DFT results

We ran DFT-r2SCAN on Ni4B3 [C2/c] and found that its crystallographic density D_x is 7.60 g/cc, its E_hull (compound itself excluded from the hull) is -16 meV per atom, its cohesive energy per atom is 5.57 eV/atom and its electronic DOS g(E_F) is 0.39 per eV per atom. In experiments on it, the density is 7.43 g/cm³ (monoclinic, theoretical density).
We ran r2SCAN+rVV10 on tetragonal silver tetrathiotungstate [I-42m, #121] and found that its crystallographic density D_x is 5.23 g/cc and its cohesive energy per atom is 4.21 eV/atom.
We ran DFT-r2SCAN on Mg2As2O7 [P21/c] and found that its crystallographic density D_x is 3.88 g/cc, its E_hull (compound itself excluded from the hull) is -7 meV per atom and its cohesive energy per atom is 4.69 eV/atom. Measurements on Mg2As2O7 (thortveitite type, C2/m) find a density of 3.982 g/cm³ (directly measured density).
When rhombohedral In2TeSe2 [R-3m, #166] is calculated with r2SCAN+rVV10, the crystallographic density D_x is 6.29 g/cc, the E_hull (compound itself excluded from the hull) is 49 meV per atom, the cohesive energy per atom is 3.16 eV/atom and the electronic DOS g(E_F) is 0.17 per eV per atom.
We ran DFT-r2SCAN on tetragonal Mg2Co5SiB2 [P4/mbm, #127] and found that its crystallographic density D_x is 6.42 g/cc, its E_hull (compound itself excluded from the hull) is -44 meV per atom, its cohesive energy per atom is 4.69 eV/atom and its electronic DOS g(E_F) is 0.22 per eV per atom.
When monoclinic Ba2Sc2(B2O5)(BO3)2 [P21/c, #14] is calculated with DFT-r2SCAN, the crystallographic density D_x is 4.15 g/cc, the E_hull (compound itself excluded from the hull) is 27 meV per atom and the cohesive energy per atom is 6.72 eV/atom.
When cubic Rb2NaGdH6 [Fm-3m, #225] is calculated with DFT-r2SCAN, the crystallographic density D_x is 3.16 g/cc and the cohesive energy per atom is 2.39 eV/atom.
When trigonal dialuminum trisulfide [P-3m1, #164] is calculated with vdW-DF3-opt2, the crystallographic density D_x is 2.52 g/cc. In the lab, Al2S3 (γ, ordered-vacancy wurtzite type, trigonal) shows a density of 2.36 g/cm³.
We ran r2SCAN+rVV10 on orthorhombic In3SeS2 [Cmcm, #63] and found that its crystallographic density D_x is 4.90 g/cc, its E_hull (compound itself excluded from the hull) is 11 meV per atom and its cohesive energy per atom is 3.48 eV/atom.
When trigonal Fe2Pt3Al [P-3m1, #164] is calculated with DFT-r2SCAN, the crystallographic density D_x is 14.12 g/cc, the E_hull (compound itself excluded from the hull) is 106 meV per atom, the cohesive energy per atom is 5.49 eV/atom and the electronic DOS g(E_F) is 0.29 per eV per atom.
When orthorhombic NiAlCrO4 [Imma, #74] is calculated with r2SCAN+U, the crystallographic density D_x is 4.92 g/cc and the E_hull (compound itself excluded from the hull) is 4 meV per atom.
We ran DFT-r2SCAN on tetragonal PtGa [P4/mmm, #123] and found that its crystallographic density D_x is 14.76 g/cc, its cohesive energy per atom is 4.77 eV/atom and its electronic DOS g(E_F) is 0.266 per eV per atom.
When tetragonal Na2ZnSn2As4 [P-4m2, #115] is calculated with r2SCAN+rVV10, the crystallographic density D_x is 4.83 g/cc, the E_hull (compound itself excluded from the hull) is 58 meV per atom, the cohesive energy per atom is 2.88 eV/atom and the electronic DOS g(E_F) is 0.07 per eV per atom.
We ran DFT-r2SCAN on hexagonal Hf2Al3C4 [P63/mmc, #194] and found that its crystallographic density D_x is 7.65 g/cc, its E_hull (compound itself excluded from the hull) is 0 meV per atom, its cohesive energy per atom is 6.61 eV/atom and its electronic DOS g(E_F) is 0.09 per eV per atom.
When tetragonal Ba7LaIn4Ta4O24 [P-42m, #111] is calculated with DFT-r2SCAN, the crystallographic density D_x is 7.77 g/cc, the E_hull (compound itself excluded from the hull) is 67 meV per atom, the cohesive energy per atom is 6.14 eV/atom and the electronic DOS g(E_F) is 0.21 per eV per atom.
When InAlN2 [Pna21] is calculated with DFT-r2SCAN, the crystallographic density D_x is 5.54 g/cc, the E_hull (compound itself excluded from the hull) is 14 meV per atom and the cohesive energy per atom is 4.74 eV/atom.
We ran r2SCAN+rVV10 on Mg4Rh7Sb6 [Im-3m] and found that its crystallographic density D_x is 8.45 g/cc, its cohesive energy per atom is 4.39 eV/atom and its electronic DOS g(E_F) is 0.256 per eV per atom.
When triclinic CuV2O5 [P-1, #2] is calculated with DFT-r2SCAN, the crystallographic density D_x is 4.42 g/cc, the E_hull (compound itself excluded from the hull) is -5 meV per atom and the cohesive energy per atom is 5.62 eV/atom.
When monoclinic Sn3GeSe4 [Pm, #6] is calculated with r2SCAN+rVV10, the crystallographic density D_x is 5.85 g/cc, the E_hull (compound itself excluded from the hull) is 14 meV per atom and the cohesive energy per atom is 3.54 eV/atom.
When monoclinic Ag2SiS3 [Cc, #9] is calculated with r2SCAN+rVV10, the crystallographic density D_x is 4.66 g/cc, the E_hull (compound itself excluded from the hull) is 1 meV per atom and the cohesive energy per atom is 3.86 eV/atom. In the lab, Ag2SiS3 (monoclinic, P21/c) shows a density of 4.3988 g/cm³ (calculated from X-ray cell).
When BiTh2TaO8 [I-42m] is calculated with DFT-r2SCAN, the crystallographic density D_x is 9.50 g/cc, the E_hull (compound itself excluded from the hull) is 93 meV per atom and the cohesive energy per atom is 6.95 eV/atom.
We ran BEEF-vdW on hexagonal Ca2NiCuAs2 [P-6m2, #187] and found that its crystallographic density D_x is 4.77 g/cc, its E_hull (compound itself excluded from the hull) is 5 meV per atom and its electronic DOS g(E_F) is 0.45 per eV per atom.
When monoclinic V2O [P21/c, #14] is calculated with DFT-r2SCAN, the crystallographic density D_x is 6.16 g/cc, the E_hull (compound itself excluded from the hull) is 133 meV per atom, the cohesive energy per atom is 5.46 eV/atom and the electronic DOS g(E_F) is 0.53 per eV per atom.
When trigonal AlGeTe [P3m1, #156] is calculated with r2SCAN+rVV10, the crystallographic density D_x is 4.58 g/cc, the E_hull (compound itself excluded from the hull) is 204 meV per atom and the cohesive energy per atom is 3.56 eV/atom.